Calculated properties

At the DD-RSH-CAM level, barite-type BaSeO4 shows a calculated electronic band gap from the dielectric-dependent range-separated hybrid DD-RSH-CAM of 8.75 eV.
At the DD-RSH-CAM level, La3BiO6 (R-3) shows a calculated electronic band gap from the dielectric-dependent range-separated hybrid DD-RSH-CAM of 4.65 eV.
At the DD-RSH-CAM level, SnKBr2F (P21/m) shows a calculated electronic band gap from the dielectric-dependent range-separated hybrid DD-RSH-CAM of 4.65 eV.
At the DD-RSH-CAM level, β-GaNaO2 shows a calculated electronic band gap from the dielectric-dependent range-separated hybrid DD-RSH-CAM of 6.97 eV.